Calculated properties

We ran detailed balance with unit sticking on optB88-vdW//rev-vdW-DF2 on surface-bound CH3CH(CH3)NCHCH3 on aluminum-terminated Ni2Al3(10-11) (remark: the same calculation in rev-vdW-DF2 missed its lab check on binding energies) and found that its base-10 logarithm of the desorption rate constant in s⁻¹ at 200 °C is -5.7, its base-10 logarithm of the desorption rate constant in s⁻¹ at 300 °C is -1.5 and its base-10 logarithm of the desorption rate constant in s⁻¹ at 400 °C is 1.5.
When AlH2(EtCp) adsorbed on Al-terminated NiAl(100) is calculated with detailed balance with unit sticking on RPBE//rev-vdW-DF2 (remark: the same calculation in rev-vdW-DF2 missed its lab check on binding energies; an adsorbate's ring lies on the surface, and has nearly left its metal), the base-10 logarithm of the desorption rate constant in s⁻¹ at 200 °C is 1.0, the base-10 logarithm of the desorption rate constant in s⁻¹ at 300 °C is 4.4 and the base-10 logarithm of the desorption rate constant in s⁻¹ at 400 °C is 6.8.
We ran detailed balance with unit sticking on r²SCAN+rVV10//rev-vdW-DF2 on HI/MoSi2(110) (tetragonal phase, Mo/Si-terminated) (remark: the same calculation in rev-vdW-DF2 missed its lab check on binding energies) and found that its base-10 logarithm of the desorption rate constant in s⁻¹ at 200 °C is 6.5, its base-10 logarithm of the desorption rate constant in s⁻¹ at 300 °C is 7.9 and its base-10 logarithm of the desorption rate constant in s⁻¹ at 400 °C is 8.9.
We ran detailed balance with unit sticking on optB88-vdW//rev-vdW-DF2 on Al(C2H5)3 adsorbed on Al-terminated D023-ZrAl3(110) (remark: the same calculation in rev-vdW-DF2 missed its lab check on binding energies; some starts fell apart, so it may be short-lived) and found that its base-10 logarithm of the desorption rate constant in s⁻¹ at 200 °C is 5.3, its base-10 logarithm of the desorption rate constant in s⁻¹ at 300 °C is 7.6 and its base-10 logarithm of the desorption rate constant in s⁻¹ at 400 °C is 9.2.
We ran detailed balance with unit sticking on RPBE//rev-vdW-DF2 on HN(CH3)2 on a NiSi(010) surface terminated by both Ni and Si atoms (indexed with b < a < c) (remark: the same calculation in rev-vdW-DF2 missed its lab check on binding energies) and found that its base-10 logarithm of the desorption rate constant in s⁻¹ at 200 °C is 12.4, its base-10 logarithm of the desorption rate constant in s⁻¹ at 300 °C is 13.2 and its base-10 logarithm of the desorption rate constant in s⁻¹ at 400 °C is 13.7.
When CH3CH2NH2 on Co/Si-terminated CoSi2(110) is calculated with detailed balance with unit sticking on RPBE//rev-vdW-DF2 (remark: the same calculation in rev-vdW-DF2 missed its lab check on binding energies), the base-10 logarithm of the desorption rate constant in s⁻¹ at 200 °C is 12.1, the base-10 logarithm of the desorption rate constant in s⁻¹ at 300 °C is 12.9 and the base-10 logarithm of the desorption rate constant in s⁻¹ at 400 °C is 13.5.
We ran detailed balance with unit sticking on r²SCAN+rVV10//rev-vdW-DF2 on Al(C2H5)2Cl on Al/Ir-terminated IrAl(110) (remark: the same calculation in rev-vdW-DF2 missed its lab check on binding energies) and found that its base-10 logarithm of the desorption rate constant in s⁻¹ at 300 °C is -1.9 and its base-10 logarithm of the desorption rate constant in s⁻¹ at 400 °C is 1.1.
When [CH3][N]1[SiH]2[N]([CH3])[C]12[CH3] adsorbed on Ni(111) is calculated with detailed balance with unit sticking on rev-vdW-DF2 (remark: this method missed its lab check on binding energies; some starts fell apart, so it may be short-lived), the base-10 logarithm of the desorption rate constant in s⁻¹ at 200 °C is -19.9, the base-10 logarithm of the desorption rate constant in s⁻¹ at 300 °C is -13.4 and the base-10 logarithm of the desorption rate constant in s⁻¹ at 400 °C is -8.8.
When Al(CH3)2Cl on Al/Ru-terminated RuAl(110) is calculated with detailed balance with unit sticking on optB88-vdW//rev-vdW-DF2 (remark: the same calculation in rev-vdW-DF2 missed its lab check on binding energies; some starts fell apart, so it may be short-lived), the base-10 logarithm of the desorption rate constant in s⁻¹ at 200 °C is -1.6, the base-10 logarithm of the desorption rate constant in s⁻¹ at 300 °C is 1.8 and the base-10 logarithm of the desorption rate constant in s⁻¹ at 400 °C is 4.1.
When BHCl2 on Rh(100) is calculated with detailed balance with unit sticking on optB88-vdW//rev-vdW-DF2 (remark: the same calculation in rev-vdW-DF2 missed its lab check on binding energies), the base-10 logarithm of the desorption rate constant in s⁻¹ at 200 °C is -3.1, the base-10 logarithm of the desorption rate constant in s⁻¹ at 300 °C is 0.3 and the base-10 logarithm of the desorption rate constant in s⁻¹ at 400 °C is 2.6.
We ran detailed balance with unit sticking on optB88-vdW//rev-vdW-DF2 on CHCNH2 adsorbed on η2-CuAl(001) terminated by Al and Cu (axes b < c < a) (remark: the same calculation in rev-vdW-DF2 missed its lab check on binding energies) and found that its base-10 logarithm of the desorption rate constant in s⁻¹ at 200 °C is -10.1, its base-10 logarithm of the desorption rate constant in s⁻¹ at 300 °C is -5.2 and its base-10 logarithm of the desorption rate constant in s⁻¹ at 400 °C is -1.7.
We ran detailed balance with unit sticking on r²SCAN+rVV10//rev-vdW-DF2 on atomic F adsorbed on Ir(100) (remark: the same calculation in rev-vdW-DF2 missed its lab check on binding energies) and found that its base-10 logarithm of the desorption rate constant in s⁻¹ at 200 °C is -25.8, its base-10 logarithm of the desorption rate constant in s⁻¹ at 300 °C is -18.8 and its base-10 logarithm of the desorption rate constant in s⁻¹ at 400 °C is -13.8.